DFT results

Within vdW-DF-cx, SrPdCu4 (space group P-6m2) is found to have an E_form of -0.19 eV/atom.
Within HSE, LaTi2MgC (space group P4/mmm, no. 123) is found to have an E_form of -0.01 eV/atom.
Pb9Te2Se (space group C2/m) was studied in r²SCAN, where its E_form equals -0.11 eV/atom.
Within PET-OMat-S (machine-learned potential), TiRhCu2Al8 (space group P422, no. 89) is found to have an E_form of -0.22 eV/atom.
Within DFT-LDA, RuGa3 (space group P42/mnm, no. 136) (remark: doubtful: it includes the strain energy of another functional's geometry) is found to have an E_form of -0.38 eV/atom.
Zr2MoAg (space group P4/mmm, no. 123) was studied in r2SCAN+SOC, where its E_form equals -0.09 eV/atom.
CuAl2-type Ta2Ni (space group I4/mcm, no. 140) was studied in vdW-DF, where its E_form equals -0.21 eV/atom.
YLuNi2Sb2 (space group P-4m2, no. 115) (SL with (m, n) = (1, 1)) was studied in GGA-PBEsol, where its E_form equals -0.92 eV/atom.
Within SevenNet-l3i5 (machine-learned potential), BaSrBi2O2Se3 (space group Cm) is found to have an E_form of -1.51 eV/atom.
SrAgLaIn (space group P4mm, no. 99) was studied in SCAN+rVV10, where its E_form equals -0.47 eV/atom.
Within r²SCAN, Ta2Nb3 (space group Fmmm) is found to have an E_form of 0.00 eV/atom.
Zr5Ga (space group P4/mmm) was studied in GGA-PBEsol, where its E_form equals -0.17 eV/atom.
Within GGA-PBEsol, Ba2AgAsO6 (space group I4/m, no. 87) is found to have an E_form of -1.71 eV/atom.
WRhNi4 (space group F-43m, no. 216) was studied in r²SCAN, where its E_form equals -0.05 eV/atom.
Zn3BiClI2 (space group Pm, no. 6) was studied in LDA+SOC, where its E_form equals -0.51 eV/atom.
Within OFR2, Mg4Pt2SnGe (space group P-6m2) is found to have an E_form of -0.54 eV/atom.